First-principles data

According to scalar-relativistic LDA, the silicon–rhenium neutral-atom pair in isolation (lowest electronic state found, relative to the separate atoms) (remark: not checked against measurements; lacks spin-orbit coupling, which matters here) has an interatomic potential at 1.5 Å of 8.314 eV, an interatomic potential at 1.6 Å of 3.188 eV, an interatomic potential at 1.8 Å of -2.412 eV and an interatomic potential at 2 Å of -4.439 eV.
According to LAK, Cu₄Ge₂Zr₃ (P-62m, hexagonal) (r2SCAN structure) has a Fermi velocity averaged over the Fermi surface of 2.94 ×10⁵ m/s.
According to LDA, the polar Pca2₁ phase of Hf₀.₅Zr₀.₅O₂ with 6.25 cat.% Mg and compensating vacancies on 3.12% of O sites (stress-free, one quasi-random Hf15Zr15Mg2O62 cell, uniform polarization reversal with oxygen crossing the cation planes, through Pbcm) (remark: not checked against measurements) has a polarisation switching barrier of 156.0 meV per formula unit, a relative energy of the reversed state (initial state = 0, dopants not redistributed) of 18.6 meV per formula unit and a spontaneous polarization Ps (half the switched charge along c) of 69.4 μC cm⁻².
At the LAK on r²SCAN geometries level, an O atom (bonded to 3 In and 1 Zn at 2.11 to 2.19 Å) in amorphous In-Ga-Zn oxide (In:Ga:Zn = 4:1:1) (defect-free, quenched sample 1) (remark: such values missed their lab check; a learned potential made the glass; the sign means little, as η is near 1) shows a ¹⁷O quadrupole coupling constant (C_Q) of 1.71 MHz.
According to LAK ΔSCF on r²SCAN geometries, an O atom (neighbours Ga at 1.80 Å (which has 4 O), Ga at 1.81 Å (4 O); 1.99 Å from the defect) at an O vacancy (charge 0; the missing O was bonded to 2 In and 1 Ga; nearest metals In at 1.7 Å, In at 1.7 Å, Ga at 2.6 Å, Ga at 3.1 Å and Ga at 3.3 Å) in amorphous InGaO_x (In/Ga = 2/1) (remark: not checked against measurements; a learned potential made the glass; it may ionize in a larger cell) has an O 1s core-level binding energy shift relative to the O average in the defect-free film of -0.66 eV.
According to PBE0-D3(BJ)//ωB97X-D3(BJ), the loss of Cl⁻ from MoF₂Cl₂ on gas-phase electron attachment to leave neutral MoF₂Cl (remark: not checked against measurements) has a 0 K thermochemical threshold energy of -0.16 eV.
According to r²SCAN, Mg on Si's site next to a vacancy of O in α-quartz SiO2 (P3221) (in its lowest form at each charge) (remark: the supercell may bias an open shell's anisotropy; not checked against measurements) has a formation energy shift per percent of tensile biaxial (001) strain, q = -1, at EF = EV of -92 meV/%, a dE_f/dε for uniaxial stress ∥ [100] (ε > 0 in tension, q = -1, EF = E_VBM, min. over orientations) of -66 meV/% and a max ∂E_form/∂ε for [100] uniaxial stress, tension positive, maximum taken over orientations, charge state q = -1, εF = VBM of 1 meV/%.
According to PBE0-D3(BJ)//ωB97X-D3(BJ), the gas-phase dissociation (SiMeCl2)2 → CH3SiCl2SiCl2 + CH3 (parent molecule: 1,1,2,2-tetrachloro-1,2-dimethyldisilane) (remark: not checked against measurements) has a D_0 of 3.69 eV.
According to HSE06 on r²SCAN geometries, an O atom (bonded to 2 In and 2 Zn; 2.89 Å from the defect) at interstitial H (charge +1; as a hydroxyl; nearest metals Zn at 2.4 Å, In at 2.6 Å, Ga at 2.6 Å, In at 2.8 Å and In at 2.9 Å) in a-InGaZnO₄ cooled at a rate of 270 × 10¹² K/s (remark: such values missed their lab check; a learned potential made the glass) has a ¹⁷O quadrupole coupling constant (C_Q) of -2.12 MHz.
According to transition-state theory on HSE06-D3(BJ)//r²SCAN+rVV10, MoCl5 adsorbed on a full inhibitor layer of bis(dimethylamino)dimethylsilane (bound by SiMe2(NMe2)2 + 2 H* → SiC4H13N* + C2H7N; 2.0 per nm²) on amorphous WO₃ with 4.1 × 10¹⁴ OH/cm² (model of W native oxide) (1.46 nm² cell) (remark: not checked against measurements; one patch of a glass that a learned potential made; other bonds change too; with estimated vibrations) has an Arrhenius activation energy Ea,des for desorption of the intact molecule, T = 400 °C of 0.67 eV, a log10 of the molecular desorption rate constant in s⁻¹ at 250 °C of 10.0, a log10 of the molecular desorption rate constant in s⁻¹ at 400 °C of 11.5 and a log10 of the molecular desorption rate constant in s⁻¹ at 550 °C of 12.4.
According to HISS, a vacancy of O in hexagonal La2O3 (P-3m1) (on the O site with 4 La neighbours at a mean 2.39 Å, net spin 0 μB at charge +2 and 1 μB at charge +1, in a metastable form at charge +1) (remark: such barriers missed their lab check, and real ones can be far lower) has an activation barrier for capture of an electron at charge +2, Marcus model of 0.04 eV.
At the rev-vdW-DF2//r²SCAN+rVV10 level, the reaction [C6H5O]* + MoCl5 → Cl* + [C6H5O]MoCl4 at a full inhibitor layer of phenol (bound by phenol + OH* → C6H5O* + H2O; 3.6 per nm²) on amorphous Al2O3 with 7.2 OH per nm² (1.11 nm² cell) (remark: not checked against measurements; one patch of a glass that a learned potential made; the slab has a lower form) shows a net reaction energy with reactants and products at infinite separation of 0.54 eV.